| compound | symmetry | system | functional | remark | result |
|---|---|---|---|---|---|
| Cu3 Ge5 K2 O14 | P-1 | substitutional lead on the germanium site (site 3 of 3), substitution level 1/5 | hybrid DFT (HSE06) | - | theoretical HOMO-LUMO gap 2.484 eV; total magnetization of the cell 3 Bohr magnetons; maximum spin magnetic moment on a single atom 0.756 Bohr magnetons |
| RhCu3Ga3 | P63/m | (0001) surface, 6.2 Å film | HISS | doubtful: it includes the strain energy of another functional's geometry | specific surface energy 1.12 J m⁻² |
| Ag2 In1 O4 Sc1 | P-3m1 | (10-10) face, 11.2-Å-thick slab | DFT-PBEsol | - | theoretical band-gap energy 0.77 eV |
| pyrite-type ruthenium diselenide | - | neutral ruthenium-on-selenium antisite, supercell of 24 atoms | DFT (LDA) | - | total magnetization of the cell 1.983 Bohr magnetons; maximum spin magnetic moment on a single atom 0.963 Bohr magnetons |
| Cd2 Hg1 S2 Se1 | Imm2 | - | rev-vdW-DF2 | doubtful: it includes the strain energy of another functional's geometry | ΔE<sub>f</sub> -0.49 eV per atom |
| YF<sub>3</sub> (yttrium fluoride) | P-3c1 | neutral missing fluorine atom (next to 6 F and 3 Y), supercell size: 24 atoms, chemical potential limit: F-rich | optPBE-vdW | - | E<sub>form</sub> 6.33 eV |
| SrAl<sub>4</sub>O<sub>7</sub> (strontium dialuminate) | C2/c | substitutional sodium on the strontium site, substitution level 1/4 | r2SCAN+D3(BJ) | doubtful: it includes the strain energy of another functional's geometry | substitution energy 5.55 eV |
| La1 Pd4 Sn2 | P4<sub>2</sub>/mnm | (100) face, 4.0-Å-thick slab | MS0 | - | density of states within about 0.2 eV of the Fermi energy 0.734 states/eV per atom |
| Cu8 Ir1 | I4/mmm | - | rMS-RPBEl | - | density of states within about 0.2 eV of the Fermi energy 0.474 states/eV per atom |
| Au3Bi5Sb | P31m | (10-10) surface, 17.6 Å film | vdW-DF-cx | - | WF 4.06 eV |
| Rh2 Sc1 Si1 | I4/mmm | (100) face, 4.1-Å-thick slab | hybrid DFT (HSE06) | doubtful: it includes the strain energy of another functional's geometry | specific surface energy 1.53 J m⁻² |
| Se8 Ta1 Zr3 | - | freestanding sheet | r2SCAN+SOC | - | WF 5.12 eV |